Simulation summary

Crystal; Space group; Case; Theory; Remark; Highest optical phonon frequency at Γ [1/cm]
orthorhombic Hf2CrN; Immm, #71; with the lattice vectors of Hf2TiN; HSE06; without LO-TO splitting; 644
K2ScInO4; P2/m; -; r2SCAN; without LO-TO splitting; 523
cubic Y6InSnC2; Fm-3m, #225; with the lattice vectors of Y6SnGeC2; PBEsol; without LO-TO splitting; 508
tetragonal CdHgZn2Se4; P-42m, #111; -; r2SCAN; without LO-TO splitting; 198
orthorhombic YLu3Zr2P6; Amm2, #38; -0.75% isotropic strain within the (010) plane; PET-OMAD-S (machine-learned potential); without LO-TO splitting; 353
Pd2CuSn4; R-3m; -0.8% biaxial strain in the (10-10) plane; PBEsol; without LO-TO splitting; 230
NbOsP; F-43m; -; PBEsol; without LO-TO splitting; 263
Cu3Ir4Ge2; P-3m1; on the lattice of Cu3Co4Ge2; r2SCAN; without LO-TO splitting; 321
cubic MgZrRhZn; F-43m, #216; -; LDA; without LO-TO splitting; 278
hexagonal W2P3; P63/mmc, #194; -; LDA; without LO-TO splitting; 416
trigonal TlMgYCl6; P312, #149; -; PET-OMat-S (machine-learned potential); without LO-TO splitting; 278
monoclinic Zr6ScGa2C3; C2/m, #12; -; r2SCAN; without LO-TO splitting; 583
rhombohedral InGa4P3As2; R3m, #160; uniaxial [11-20] strain of +1.5%; PBEsol; without LO-TO splitting; 371
CuNi2Co3; P4/mmm; -; r2SCAN; without LO-TO splitting; 279
triclinic ordered Sr0.5Ca0.5Sb2; P-1, #2; +1% isotropic strain within the (001) plane; r2SCAN; without LO-TO splitting; 170
rhombohedral KRhSSe; R3m, #160; -; PET-MAD-S 1.6 (machine-learned potential); without LO-TO splitting; 288
trigonal Mg2HgZn5Se8; P3m1, #156; uniaxial [11-20] strain of +3%; r2SCAN; without LO-TO splitting; 333
rhombohedral Zr2PdAl3; R-3m, #166; uniaxial [1-100] strain of +1.5%; HSE06; without LO-TO splitting; 439
cubic Sr6SnGeNF; F-43m, #216; -; SG4; without LO-TO splitting; 391
trigonal Sc2InGaO6; P-3m1, #164; -3% uniaxial deformation along [0001], cell otherwise fixed; PBEsol; without LO-TO splitting; 678
hexagonal NaAlBiH; P63mc, #186; -; PET-OMat-S (machine-learned potential); without LO-TO splitting; 1584
hexagonal Fe3Sn; -; applied [11-20]–[0001] shear of +1.8%; r2SCAN; without LO-TO splitting; 267
monoclinic MgGaInSe2Te2; C2, #5; -; r2SCAN; without LO-TO splitting; 258
Cu2CdSiS2Te2; C2; +2% uniaxial strain along [001], other dimensions held; r2SCAN; without LO-TO splitting; 452